LAK + Boltzmann transport with a constant relaxation time predicts that SrMgPt in Pnma (r²SCAN geometry, b < a < c setting) (remark: the same calculation in r2SCAN missed its lab check on Hall coefficients for a constant mean free path; the mean Hall coefficient's sign depends on the scattering that is assumed) has an ordinary Hall coefficient for B ∥ a and ω_cτ ≪ 1 at 295 K (R_H < 0 for electrons) of -0.274 ×10⁻¹⁰ m³/C, an ordinary R_H at 295 K (H ∥ b, low-field limit, negative if electron-like) of 4.66 ×10⁻¹⁰ m³/C, a low-field ordinary Hall coefficient R_H at 295 K for B ∥ c of -0.679 ×10⁻¹⁰ m³/C and an ordinary ⟨R_H⟩ (295 K, B → 0, orientation average) of 1.24 ×10⁻¹⁰ m³/C.

rev-vdW-DF2 gives Co/Si-terminated CoSi(100) with adsorbed SiHCl (remark: this method missed its lab check) a reaction energy to form it from the gases SiH4, HCl and H2 of -1.80 eV.

r2SCAN on HSE06 geometries predicts that a Ge self-interstitial in diamond-cubic germanium (at the measured lattice, charge +1, spin 1/2, about Cs symmetry, nucleus: Ge with 4 Ge at 2.41 to 2.45 Å, 2.41 Å from the atom with the most spin) (remark: this charge is never the stable one; the isotropic part lacks core polarization) has an isotropic ⁷³Ge hyperfine constant of -18.3 MHz and a ⁷³Ge anisotropic hf coupling A_aniso (A∥ = A_iso + 2A_aniso) of -2.69 MHz.

scalar-relativistic Hartree-Fock gives an isolated neutral Fe–Hf atom pair (most stable electronic state found, E = 0 for the dissociated atoms) (remark: not checked against measurements; lacks spin-orbit coupling, which matters here) an interaction energy at a separation of 1 Å of 125.9 eV, an interaction energy at a separation of 1.1 Å of 76.57 eV, an interaction energy at a separation of 1.2 Å of 47.56 eV, an interaction energy at a separation of 1.3 Å of 30.46 eV, an interaction energy at a separation of 1.4 Å of 20.39 eV and an interaction energy at a separation of 1.5 Å of 14.21 eV.

LDA + Kubo-Greenwood on PBEsol geometries predicts that Ti randomly substituted for Al in TiAl (titanium aluminide) in P4/mmm (5.9 defects per 100 lattice sites, i.e. 12% of the Al sublattice, static lattice, directionally averaged) (remark: not checked against measurements) has a ρ_res of 86.9 micro-ohm cm and a concentration-normalised residual resistivity of the defects of 15 μΩ cm per % of sites.

r2SCAN+rVV10 gives the etch step HBr(g) → Br (on 1 Ga) + H (on 1 As) (HBr splitting its H-Br bond, starting over Ga and As) on pristine GaAs(110) (simulation box with 1.35 nm² in-plane area) (remark: its k-points omit Γ, so the gap may be too wide) a calculated pre-reaction bandgap of the thin slab with surface states of 1.68 eV and a calculated band gap of the thin slab with adsorbed products, including surface states of 1.65 eV.

HSE06 on r2SCAN geometries gives an In atom (bonded to 5 O; 2.51 Å from the defect) at interstitial H (charge -1; as a hydroxyl; nearest metals In at 2.5 Å, Zn at 2.5 Å, In at 2.8 Å, Ga at 2.9 Å and In at 3.0 Å) in amorphous InGaZnO4 of low density (4.75 g/cm³) (remark: such values missed their lab check, which had only other elements; a learned potential made the glass; metals trap two of the electrons, and in HSE06 such forms are almost never as stable as charge +1) a ¹¹⁵In C_Q of 199 MHz.

ωB97X-D3(BJ) gives gaseous TiCl(NMe2)2 (name: chlorobis(dimethylamido)titanium) a Ti–Cl interatomic distance of 2.265 Å, a distance between the central Ti atom and a coordinating N atom of 1.888 Å, a bond angle ∠(Cl–Ti–N) of 120 deg and a N–Ti–N angle of 121 deg.